Q: What does r2SCAN meta-GGA give for HfZr$_4$ in Immm (under biaxial strain of +2% in the (010) plane, other dimensions fixed)?
A: The mean density of states in a window of roughly ±0.2 eV centred on E$_F$ is 0.839 states/eV per atom, the strain energy per atom is 13.25 meV atom⁻¹ and the direction-averaged in-plane stress σ$_{ip}$ (positive for tension) is 4.438 GPa.

Q: What does PET-OMat-S (machine-learned potential) give for Be$_2$Ge$_2$P$_3$As in C2?
A: The mean atomic volume is 18.3 Å³ per atom.